Calculated properties

* I4/mmm NbGa3(112) on P63/mmc Ru(10-10), fit 3: r2SCAN+rVV10 work of separation 4.27 J/m², minimum interfacial distance 2.42 Å, contact potential difference -0.546 eV
* 2D heterostructure YOI/BiITe: HSE06 with r2SCAN's spin-orbit shift calculated energy gap of the bottom layer 1.17 eV, calculated energy gap of the top layer 4.44 eV
* I4/mcm CuAl2(101) on P63mc CdS(11-20), fit 3: r2SCAN+rVV10 minimum interfacial distance 2.29 Å, interfacial dipole -0.0556 eV
* ZnC2O4 (P21/c): r2SCAN+rVV10 DFT (r2SCAN+rVV10) work of adhesion to the silver (111) surface 0.31 J/m², interface energy with Ag(111) (r2SCAN+rVV10) 1.30 J/m², r2SCAN+rVV10 wetting ratio with Ag(111) 0.13
* cubic NiAl (111)/trigonal La2O2S (0001) interface: r2SCAN+rVV10 minimum interfacial distance 1.83 Å, interfacial dipole 2.28 eV
* YZr5N6 (C2/m): r2SCAN+rVV10 DFT (r2SCAN+rVV10) work of adhesion to the copper (111) surface 2.11 J/m², interface energy with Cu(111) (r2SCAN+rVV10) 1.53 J/m², r2SCAN+rVV10 wetting ratio with Cu(111) 0.57
* rutile-type IrO2 (110) contact to cubic SrO (100): r2SCAN+rVV10 with HSE06 band edges (remark: this method failed a lab check: a barrier's change between two metals on one substrate) Schottky barrier height for electrons 3.32 eV, Schottky barrier height for holes 1.45 eV
* hexagonal Ti (10-11) contact to layered hexagonal MgMoN2 (10-10), lattice match 2: r2SCAN+rVV10 with HSE06 band edges (remark: this method failed a lab check: a barrier's change between two metals on one substrate) Schottky barrier height for electrons 1.16 eV, Schottky barrier height for holes 0.120 eV